DFT results

Electrons in LaPdBi (F-43m) was studied in HSE06 with spin–orbit coupling, where its 300 K Seebeck coefficient when doped to 1e+18 carriers per cubic centimeter equals -461 μV K⁻¹, its 300 K Seebeck coefficient when doped to 1e+19 carriers per cubic centimeter equals -394 μV K⁻¹, its 300 K Seebeck coefficient when doped to 1e+20 carriers per cubic centimeter equals -198 μV K⁻¹ and its 300 K Seebeck coefficient when doped to 1e+21 carriers per cubic centimeter equals -46 μV K⁻¹.
Electron carriers in monoclinic Zr₂TiSnO₈ (No. 3) was studied in HSE06 with spin–orbit coupling, where its 300 K Seebeck coefficient when doped to 1e+18 carriers per cubic centimeter equals -675 μV K⁻¹, its 300 K Seebeck coefficient when doped to 1e+19 carriers per cubic centimeter equals -477 μV K⁻¹, its 300 K Seebeck coefficient when doped to 1e+20 carriers per cubic centimeter equals -282 μV K⁻¹ and its 300 K Seebeck coefficient when doped to 1e+21 carriers per cubic centimeter equals -108 μV K⁻¹.
Within r2SCAN with spin–orbit coupling, electrons in Ba5OSe4 (I4) is found to have a 300 K Seebeck coefficient when doped to 1e+18 carriers per cubic centimeter of -496 μV K⁻¹, a 300 K Seebeck coefficient when doped to 1e+19 carriers per cubic centimeter of -306 μV K⁻¹, a 300 K Seebeck coefficient when doped to 1e+20 carriers per cubic centimeter of -147 μV K⁻¹ and a 300 K Seebeck coefficient when doped to 1e+21 carriers per cubic centimeter of -33 μV K⁻¹.
P-type transport in double perovskite Ba₂ZnMoO₆ was studied in HSE06 with spin–orbit coupling, where its 300 K Seebeck coefficient when doped to 1e+18 carriers per cubic centimeter equals 789 μV K⁻¹, its 300 K Seebeck coefficient when doped to 1e+19 carriers per cubic centimeter equals 591 μV K⁻¹, its 300 K Seebeck coefficient when doped to 1e+20 carriers per cubic centimeter equals 393 μV K⁻¹ and its 300 K Seebeck coefficient when doped to 1e+21 carriers per cubic centimeter equals 199 μV K⁻¹.
Electrons in Ba4O3 (P-43m) was studied in HSE06 with spin–orbit coupling, where its 300 K Seebeck coefficient when doped to 1e+18 carriers per cubic centimeter equals -554 μV K⁻¹, its 300 K Seebeck coefficient when doped to 1e+19 carriers per cubic centimeter equals -357 μV K⁻¹, its 300 K Seebeck coefficient when doped to 1e+20 carriers per cubic centimeter equals -168 μV K⁻¹ and its 300 K Seebeck coefficient when doped to 1e+21 carriers per cubic centimeter equals -39 μV K⁻¹.
Within r2SCAN with spin–orbit coupling, electron carriers in orthorhombic K₃SbS₄ is found to have a 300 K Seebeck coefficient when doped to 1e+18 carriers per cubic centimeter of -541 μV K⁻¹, a 300 K Seebeck coefficient when doped to 1e+19 carriers per cubic centimeter of -344 μV K⁻¹, a 300 K Seebeck coefficient when doped to 1e+20 carriers per cubic centimeter of -163 μV K⁻¹ and a 300 K Seebeck coefficient when doped to 1e+21 carriers per cubic centimeter of -48 μV K⁻¹.
P-type transport in cubic Ca₆PtO₈ (No. 225) was studied in HSE06 with spin–orbit coupling, where its 300 K Seebeck coefficient when doped to 1e+18 carriers per cubic centimeter equals 727 μV K⁻¹, its 300 K Seebeck coefficient when doped to 1e+19 carriers per cubic centimeter equals 528 μV K⁻¹, its 300 K Seebeck coefficient when doped to 1e+20 carriers per cubic centimeter equals 331 μV K⁻¹ and its 300 K Seebeck coefficient when doped to 1e+21 carriers per cubic centimeter equals 140 μV K⁻¹.
Within HSE06 with spin–orbit coupling, p-type transport in tetragonal CdBeTe₂ (No. 122) is found to have a 300 K Seebeck coefficient when doped to 1e+18 carriers per cubic centimeter of 450 μV K⁻¹, a 300 K Seebeck coefficient when doped to 1e+19 carriers per cubic centimeter of 260 μV K⁻¹, a 300 K Seebeck coefficient when doped to 1e+20 carriers per cubic centimeter of 102 μV K⁻¹ and a 300 K Seebeck coefficient when doped to 1e+21 carriers per cubic centimeter of 30 μV K⁻¹.
Within r2SCAN with spin–orbit coupling, electrons in BaHCl (P4/nmm) is found to have a 300 K Seebeck coefficient when doped to 1e+18 carriers per cubic centimeter of -420 μV K⁻¹, a 300 K Seebeck coefficient when doped to 1e+19 carriers per cubic centimeter of -228 μV K⁻¹ and a 300 K Seebeck coefficient when doped to 1e+20 carriers per cubic centimeter of -77 μV K⁻¹.
P-type transport in orthorhombic SiTe (No. 36) was studied in HSE06 with spin–orbit coupling, where its 300 K Seebeck coefficient when doped to 1e+18 carriers per cubic centimeter equals 544 μV K⁻¹, its 300 K Seebeck coefficient when doped to 1e+19 carriers per cubic centimeter equals 350 μV K⁻¹, its 300 K Seebeck coefficient when doped to 1e+20 carriers per cubic centimeter equals 186 μV K⁻¹ and its 300 K Seebeck coefficient when doped to 1e+21 carriers per cubic centimeter equals 74 μV K⁻¹.
Within r2SCAN with spin–orbit coupling, electron carriers in rhombohedral Rb₂SrCr₂O₈ (No. 166) is found to have a 300 K Seebeck coefficient when doped to 1e+18 carriers per cubic centimeter of -733 μV K⁻¹, a 300 K Seebeck coefficient when doped to 1e+19 carriers per cubic centimeter of -534 μV K⁻¹, a 300 K Seebeck coefficient when doped to 1e+20 carriers per cubic centimeter of -337 μV K⁻¹ and a 300 K Seebeck coefficient when doped to 1e+21 carriers per cubic centimeter of -147 μV K⁻¹.
Electrons in Sc2(CN2)3 (R-3c) was studied in HSE06 with spin–orbit coupling, where its 300 K Seebeck coefficient when doped to 1e+18 carriers per cubic centimeter equals -751 μV K⁻¹, its 300 K Seebeck coefficient when doped to 1e+19 carriers per cubic centimeter equals -552 μV K⁻¹, its 300 K Seebeck coefficient when doped to 1e+20 carriers per cubic centimeter equals -355 μV K⁻¹ and its 300 K Seebeck coefficient when doped to 1e+21 carriers per cubic centimeter equals -162 μV K⁻¹.
Within HSE06 with spin–orbit coupling, p-type transport in triclinic BaGa₂GeSe₆ (No. 1) is found to have a 300 K Seebeck coefficient when doped to 1e+18 carriers per cubic centimeter of 498 μV K⁻¹, a 300 K Seebeck coefficient when doped to 1e+19 carriers per cubic centimeter of 307 μV K⁻¹, a 300 K Seebeck coefficient when doped to 1e+20 carriers per cubic centimeter of 161 μV K⁻¹ and a 300 K Seebeck coefficient when doped to 1e+21 carriers per cubic centimeter of 90 μV K⁻¹.
Holes in SmNbO4 (C2/c) was studied in HSE06 hybrid DFT, where its 300 K Seebeck coefficient when doped to 1e+18 carriers per cubic centimeter equals 618 μV K⁻¹, its 300 K Seebeck coefficient when doped to 1e+19 carriers per cubic centimeter equals 421 μV K⁻¹, its 300 K Seebeck coefficient when doped to 1e+20 carriers per cubic centimeter equals 235 μV K⁻¹ and its 300 K Seebeck coefficient when doped to 1e+21 carriers per cubic centimeter equals 104 μV K⁻¹.
Electron carriers in orthorhombic Sr₂MgP₂ (No. 36) was studied in HSE06 with spin–orbit coupling, where its 300 K Seebeck coefficient when doped to 1e+18 carriers per cubic centimeter equals -400 μV K⁻¹, its 300 K Seebeck coefficient when doped to 1e+19 carriers per cubic centimeter equals -209 μV K⁻¹, its 300 K Seebeck coefficient when doped to 1e+20 carriers per cubic centimeter equals -67 μV K⁻¹ and its 300 K Seebeck coefficient when doped to 1e+21 carriers per cubic centimeter equals -32 μV K⁻¹.
P-type transport in monoclinic Cu₂CdSiTe₂S₂ (No. 5) was studied in HSE06 with spin–orbit coupling, where its 300 K Seebeck coefficient when doped to 1e+18 carriers per cubic centimeter equals 402 μV K⁻¹, its 300 K Seebeck coefficient when doped to 1e+19 carriers per cubic centimeter equals 215 μV K⁻¹, its 300 K Seebeck coefficient when doped to 1e+20 carriers per cubic centimeter equals 93 μV K⁻¹ and its 300 K Seebeck coefficient when doped to 1e+21 carriers per cubic centimeter equals 71 μV K⁻¹.
Within r2SCAN with spin–orbit coupling, p-type transport in CuAu-I-type GaSb₀.₅As₀.₅ (remark: The undoped crystal's own electrons and holes change the coefficient by 10 μV/K or more up to 10¹⁹ per cm³ at 600 K and up to 10¹⁹ at 900 K, and the second set's often at heavier doping and lower temperature too. Those values, of which some even have their sign reversed, hang on the gap, and on giving electrons and holes the same relaxation time. r2SCAN usually makes a gap too narrow. HSE06 gives these bands a gap of 0.47 eV) is found to have a 300 K Seebeck coefficient when doped to 1e+18 carriers per cubic centimeter of 326 μV K⁻¹, a 300 K Seebeck coefficient when doped to 1e+19 carriers per cubic centimeter of 184 μV K⁻¹ and a 300 K Seebeck coefficient when doped to 1e+20 carriers per cubic centimeter of 78 μV K⁻¹.
Within HSE06 with spin–orbit coupling, holes in C2H6BaN8O4 (C2/c) (remark: The holes are so heavy that they may hop rather than move in bands, which the calculation assumes) is found to have a 300 K Seebeck coefficient when doped to 1e+18 carriers per cubic centimeter of 715 μV K⁻¹, a 300 K Seebeck coefficient when doped to 1e+19 carriers per cubic centimeter of 517 μV K⁻¹, a 300 K Seebeck coefficient when doped to 1e+20 carriers per cubic centimeter of 320 μV K⁻¹ and a 300 K Seebeck coefficient when doped to 1e+21 carriers per cubic centimeter of 132 μV K⁻¹.
Electron carriers in monoclinic Ba₃Ag₂S₄ (No. 12) was studied in r2SCAN with spin–orbit coupling, where its 300 K Seebeck coefficient when doped to 1e+18 carriers per cubic centimeter equals -378 μV K⁻¹, its 300 K Seebeck coefficient when doped to 1e+19 carriers per cubic centimeter equals -198 μV K⁻¹, its 300 K Seebeck coefficient when doped to 1e+20 carriers per cubic centimeter equals -108 μV K⁻¹ and its 300 K Seebeck coefficient when doped to 1e+21 carriers per cubic centimeter equals -24 μV K⁻¹.
Within HSE06 with spin–orbit coupling, holes in HgCdS2 (Pna21) is found to have a 300 K Seebeck coefficient when doped to 1e+18 carriers per cubic centimeter of 554 μV K⁻¹, a 300 K Seebeck coefficient when doped to 1e+19 carriers per cubic centimeter of 358 μV K⁻¹, a 300 K Seebeck coefficient when doped to 1e+20 carriers per cubic centimeter of 177 μV K⁻¹ and a 300 K Seebeck coefficient when doped to 1e+21 carriers per cubic centimeter of 58 μV K⁻¹.
Electrons in CuInHfS4 (Imma) was studied in HSE06 with spin–orbit coupling, where its 300 K Seebeck coefficient when doped to 1e+18 carriers per cubic centimeter equals -375 μV K⁻¹, its 300 K Seebeck coefficient when doped to 1e+19 carriers per cubic centimeter equals -188 μV K⁻¹, its 300 K Seebeck coefficient when doped to 1e+20 carriers per cubic centimeter equals -62 μV K⁻¹ and its 300 K Seebeck coefficient when doped to 1e+21 carriers per cubic centimeter equals -26 μV K⁻¹.
Electrons in CuZn2GaTe4 (I-42m) was studied in HSE06 with spin–orbit coupling, where its 300 K Seebeck coefficient when doped to 1e+18 carriers per cubic centimeter equals -399 μV K⁻¹, its 300 K Seebeck coefficient when doped to 1e+19 carriers per cubic centimeter equals -210 μV K⁻¹, its 300 K Seebeck coefficient when doped to 1e+20 carriers per cubic centimeter equals -77 μV K⁻¹ and its 300 K Seebeck coefficient when doped to 1e+21 carriers per cubic centimeter equals -33 μV K⁻¹.
Electron carriers in tetragonal Ag₂InGaTe₄ (No. 82) was studied in r2SCAN with spin–orbit coupling (remark: The undoped crystal's own electrons and holes change the coefficient by 10 μV/K or more up to 10¹⁸ per cm³ at 900 K, and the second set's often at heavier doping and lower temperature too. Those values hang on the gap, and on giving electrons and holes the same relaxation time. r2SCAN usually makes a gap too narrow. HSE06 gives these bands a gap of 0.93 eV), where its 300 K Seebeck coefficient when doped to 1e+18 carriers per cubic centimeter equals -168 μV K⁻¹ and its 300 K Seebeck coefficient when doped to 1e+19 carriers per cubic centimeter equals -55 μV K⁻¹.
Within r2SCAN with spin–orbit coupling, electrons in ZrPN3 (C2/c) is found to have a 300 K Seebeck coefficient when doped to 1e+18 carriers per cubic centimeter of -578 μV K⁻¹, a 300 K Seebeck coefficient when doped to 1e+19 carriers per cubic centimeter of -382 μV K⁻¹, a 300 K Seebeck coefficient when doped to 1e+20 carriers per cubic centimeter of -201 μV K⁻¹ and a 300 K Seebeck coefficient when doped to 1e+21 carriers per cubic centimeter of -52 μV K⁻¹.
Electron carriers in rhombohedral RbLuS₂ (No. 166) was studied in HSE06 with spin–orbit coupling, where its 300 K Seebeck coefficient when doped to 1e+18 carriers per cubic centimeter equals -520 μV K⁻¹, its 300 K Seebeck coefficient when doped to 1e+19 carriers per cubic centimeter equals -324 μV K⁻¹, its 300 K Seebeck coefficient when doped to 1e+20 carriers per cubic centimeter equals -144 μV K⁻¹ and its 300 K Seebeck coefficient when doped to 1e+21 carriers per cubic centimeter equals -38 μV K⁻¹.
Within r2SCAN with spin–orbit coupling, electron carriers in orthorhombic Ba₂InGaO₅ (No. 74) is found to have a 300 K Seebeck coefficient when doped to 1e+18 carriers per cubic centimeter of -334 μV K⁻¹, a 300 K Seebeck coefficient when doped to 1e+19 carriers per cubic centimeter of -152 μV K⁻¹ and a 300 K Seebeck coefficient when doped to 1e+20 carriers per cubic centimeter of -41 μV K⁻¹.
P-type transport in trigonal LaAgZnAs₂ (No. 156) was studied in r2SCAN with spin–orbit coupling (remark: The undoped crystal's own electrons and holes change the coefficient by 10 μV/K or more up to 10¹⁸ per cm³ at 600 K and up to 10¹⁹ at 900 K, and the second set's often at heavier doping and lower temperature too. Those values hang on the gap, and on giving electrons and holes the same relaxation time. r2SCAN usually makes a gap too narrow. HSE06 gives these bands a gap of 0.71 eV), where its 300 K Seebeck coefficient when doped to 1e+18 carriers per cubic centimeter equals 358 μV K⁻¹, its 300 K Seebeck coefficient when doped to 1e+19 carriers per cubic centimeter equals 193 μV K⁻¹, its 300 K Seebeck coefficient when doped to 1e+20 carriers per cubic centimeter equals 84 μV K⁻¹ and its 300 K Seebeck coefficient when doped to 1e+21 carriers per cubic centimeter equals 43 μV K⁻¹.
Within r2SCAN with spin–orbit coupling, electron carriers in cubic Sr₂AgBi (No. 225) (remark: The undoped crystal's own electrons and holes change the coefficient by 10 μV/K or more up to 10¹⁹ per cm³ at 300 K, up to 10²⁰ at 600 K and up to 10²⁰ at 900 K, and the second set's often at heavier doping and lower temperature too. Those values hang on the gap, and on giving electrons and holes the same relaxation time. r2SCAN usually makes a gap too narrow. HSE06 gives these bands a gap of 0.04 eV) is found to have a 300 K Seebeck coefficient when doped to 1e+18 carriers per cubic centimeter of -37 μV K⁻¹, a 300 K Seebeck coefficient when doped to 1e+19 carriers per cubic centimeter of -188 μV K⁻¹, a 300 K Seebeck coefficient when doped to 1e+20 carriers per cubic centimeter of -140 μV K⁻¹ and a 300 K Seebeck coefficient when doped to 1e+21 carriers per cubic centimeter of -49 μV K⁻¹.
Within r2SCAN with spin–orbit coupling, electron carriers in monoclinic Au₂HfTe₃ (No. 12) (remark: The undoped crystal's own electrons and holes change the coefficient by 10 μV/K or more up to 10¹⁹ per cm³ at 600 K and up to 10²⁰ at 900 K, and the second set's often at heavier doping and lower temperature too. Those values hang on the gap, and on giving electrons and holes the same relaxation time. r2SCAN usually makes a gap too narrow. HSE06 gives these bands a gap of 0.71 eV) is found to have a 300 K Seebeck coefficient when doped to 1e+18 carriers per cubic centimeter of -573 μV K⁻¹, a 300 K Seebeck coefficient when doped to 1e+19 carriers per cubic centimeter of -377 μV K⁻¹, a 300 K Seebeck coefficient when doped to 1e+20 carriers per cubic centimeter of -195 μV K⁻¹ and a 300 K Seebeck coefficient when doped to 1e+21 carriers per cubic centimeter of -55 μV K⁻¹.
Electron carriers in anti-K2NiF4-type Ba₄Bi₂O was studied in r2SCAN with spin–orbit coupling (remark: The undoped crystal's own electrons and holes change the coefficient by 10 μV/K or more up to 10¹⁸ per cm³ at 600 K and up to 10¹⁹ at 900 K, and the second set's often at heavier doping and lower temperature too. Those values hang on the gap, and on giving electrons and holes the same relaxation time. r2SCAN usually makes a gap too narrow. HSE06 gives these bands a gap of 0.48 eV), where its 300 K Seebeck coefficient when doped to 1e+18 carriers per cubic centimeter equals -306 μV K⁻¹, its 300 K Seebeck coefficient when doped to 1e+19 carriers per cubic centimeter equals -134 μV K⁻¹ and its 300 K Seebeck coefficient when doped to 1e+20 carriers per cubic centimeter equals -42 μV K⁻¹.
Within r2SCAN with spin–orbit coupling, electrons in Ag2Ga2Te3Se (C2) (remark: The undoped crystal's own electrons and holes change the coefficient by 10 μV/K or more up to 10¹⁸ per cm³ at 900 K, and the second set's often at heavier doping and lower temperature too. Those values hang on the gap, and on giving electrons and holes the same relaxation time. r2SCAN usually makes a gap too narrow. HSE06 gives these bands a gap of 1.11 eV) is found to have a 300 K Seebeck coefficient when doped to 1e+18 carriers per cubic centimeter of -188 μV K⁻¹ and a 300 K Seebeck coefficient when doped to 1e+19 carriers per cubic centimeter of -62 μV K⁻¹.
Within HSE06 with spin–orbit coupling, electron carriers in orthorhombic HfCoP (No. 62) is found to have a 300 K Seebeck coefficient when doped to 1e+18 carriers per cubic centimeter of -28 μV K⁻¹, a 300 K Seebeck coefficient when doped to 1e+19 carriers per cubic centimeter of -29 μV K⁻¹, a 300 K Seebeck coefficient when doped to 1e+20 carriers per cubic centimeter of -37 μV K⁻¹ and a 300 K Seebeck coefficient when doped to 1e+21 carriers per cubic centimeter of -23 μV K⁻¹.